First-principles data

RPBE predicts that yellow InCl (remark: it relaxed far from the starting structure) has a theoretical least direct gap of 3.11 eV.
PBE0 predicts that body-centered cubic V has a spin moment of V of 0.59 μB.